Computed values

Crystal & Symmetry & Theory & Onset of direct absorption at 1 per μm [eV] & Theoretical onset above band gap [eV] & Onset of direct absorption at 10 per μm [eV] & Direct absorption at 589 nm [per μm] & Efficiency of an ideal solar cell 0.5 μm thick by direct absorption [%] \\
\hline
C10H22N2O & C2/c & r2SCAN+rVV10 shifted to the HSE06 gap & 6.65 & 0.33 & 6.88 & 0.00 & 0.0 \\
GdAgS2 & P41212 & r2SCAN shifted to the HSE06 gap & 2.83 & 0.11 & 3.28 & 0.00 & 6.5 \\
FrU(PO4)2 & P-3m1 & r2SCAN+U shifted to the HSE06 gap & 4.32 & 0.31 & 4.50 & 0.00 & 0.0 \\
C6H4Br2 & P21/c & r2SCAN+rVV10 shifted to the HSE06 gap & 4.93 & 0.17 & 4.99 & 0.00 & 0.0 \\
norsethite BaMg(CO3)2 & R-3m & r2SCAN shifted to the HSE06 gap & 7.38 & 1.34 & 8.13 & 0.00 & 0.0 \\
RbKTlCl3 & P2_1/m & r2SCAN+rVV10 shifted to the HSE06 gap & 4.17 & 0.13 & 4.19 & 0.00 & 0.0 \\
TlAgBaF6 & P312 & r2SCAN shifted to the HSE06 gap & 3.75 & 0.46 & 6.60 & 0.00 & 0.8 \\
MnFe2(PO4)2·2H2O & P-1 & r2SCAN+U shifted to the HSE06 gap & 4.74 & 0.70 & 6.46 & 0.00 & 0.0 \\